crystal, space group, theory, structural energy difference relative to the Pna21 form [meV per atom]
magnesium silicon nitride (MgSiN2), "R-3m, rhombohedral", revPBE, 306.4